1. silylated α-cristobalite SiO₂(101) (OSiMe3 coverage 2.4 nm⁻², OH coverage 2.4 nm⁻²), band of the symmetric C-H stretch of CH3 bonded to Si (12 modes per cell), cell area 1.6 nm²: r2SCAN+rVV10 (remark: such values missed their lab check in r2SCAN+rVV10; one of several forms of this termination) harmonic wavenumber of the lowest mode in the band 3003 cm-1, ω_harm (highest mode of the band) 3028 cm-1